Simulation summary

formula & space group & theory & result \\
\hline
Pd5PtSe12 & C2/m, No. 12 & r2SCAN+rVV10 & Pd 4d projected DOS at the Fermi level (states/eV per Pd atom) 0.26; Pt 5d projected DOS at the Fermi level (states/eV per Pt atom) 0.13; Se 4p projected DOS at the Fermi level (states/eV per Se atom) 0.29 \\
LaIrSb2 & Cmmm & r2SCAN+rVV10 & La 5d projected DOS at the Fermi level (states/eV per La atom) 0.11; La 4f projected DOS at the Fermi level (states/eV per La atom) 0.028; Ir 5d projected DOS at the Fermi level (states/eV per Ir atom) 0.071; Sb 5s projected DOS at the Fermi level (states/eV per Sb atom) 0.015; Sb 5p projected DOS at the Fermi level (states/eV per Sb atom) 0.089 \\
La4As2N2Se & C2/m & r2SCAN+rVV10 & La 5d projected DOS at the Fermi level (states/eV per La atom) 0.025; La 4f projected DOS at the Fermi level (states/eV per La atom) 0.008; As 4s projected DOS at the Fermi level (states/eV per As atom) 0.001; As 4p projected DOS at the Fermi level (states/eV per As atom) 0.083; N 2p projected DOS at the Fermi level (states/eV per N atom) 0.018; Se 4p projected DOS at the Fermi level (states/eV per Se atom) 0.001 \\
Sn4Sb3Se & Cmmm, No. 65 & r2SCAN+rVV10 & Sn 5s projected DOS at the Fermi level (states/eV per Sn atom) 0.13; Sn 5p projected DOS at the Fermi level (states/eV per Sn atom) 0.21; Sb 5s projected DOS at the Fermi level (states/eV per Sb atom) 0.025; Sb 5p projected DOS at the Fermi level (states/eV per Sb atom) 0.35; Se 4p projected DOS at the Fermi level (states/eV per Se atom) 0.26 \\
Sc3MgZr4 & P-1 & DFT-r2SCAN & Sc 3d projected DOS at the Fermi level (states/eV per Sc atom) 1.18; Zr 4d projected DOS at the Fermi level (states/eV per Zr atom) 0.87 \\
Y2Ag2Zn3 & C2/m, No. 12 & DFT-r2SCAN & Y 4d projected DOS at the Fermi level (states/eV per Y atom) 1.04; Ag 4d projected DOS at the Fermi level (states/eV per Ag atom) 0.045; Zn 3d projected DOS at the Fermi level (states/eV per Zn atom) 0.008 \\
Mg6GaBi3 & Pbam, No. 55 & r2SCAN+rVV10 & Ga 4s projected DOS at the Fermi level (states/eV per Ga atom) 0.021; Ga 4p projected DOS at the Fermi level (states/eV per Ga atom) 0.40; Bi 6s projected DOS at the Fermi level (states/eV per Bi atom) 0.013; Bi 6p projected DOS at the Fermi level (states/eV per Bi atom) 0.14 \\
Cr2Mn4Zn3N3 & C2/c, No. 15 & DFT-r2SCAN & Cr 3d projected DOS at the Fermi level (states/eV per Cr atom) 0.40; Mn 3d projected DOS at the Fermi level (states/eV per Mn atom) 0.37; Zn 3d projected DOS at the Fermi level (states/eV per Zn atom) 0.007; N 2p projected DOS at the Fermi level (states/eV per N atom) 0.13 \\
BaRuGe & P4/nmm, No. 129 & r2SCAN+rVV10 & Ba 5d projected DOS at the Fermi level (states/eV per Ba atom) 0.49; Ru 4d projected DOS at the Fermi level (states/eV per Ru atom) 0.38; Ge 4s projected DOS at the Fermi level (states/eV per Ge atom) 0.011; Ge 4p projected DOS at the Fermi level (states/eV per Ge atom) 0.19 \\
Mo3S3I & R-3, No. 148 & DFT-r2SCAN & Mo 4d projected DOS at the Fermi level (states/eV per Mo atom) 0.90; S 3p projected DOS at the Fermi level (states/eV per S atom) 0.37; I 5p projected DOS at the Fermi level (states/eV per I atom) 0.11 \\
Ta2MoSi2 & P4/mbm, No. 127 & DFT-r2SCAN & Ta 5d projected DOS at the Fermi level (states/eV per Ta atom) 0.65; Mo 4d projected DOS at the Fermi level (states/eV per Mo atom) 0.94; Si 3p projected DOS at the Fermi level (states/eV per Si atom) 0.069 \\
MnPd14Te & Amm2, No. 38 & DFT-r2SCAN & Mn 3d projected DOS at the Fermi level (states/eV per Mn atom) 0.17; Pd 4d projected DOS at the Fermi level (states/eV per Pd atom) 1.16; Te 5s projected DOS at the Fermi level (states/eV per Te atom) 0.085; Te 5p projected DOS at the Fermi level (states/eV per Te atom) 0.54 \\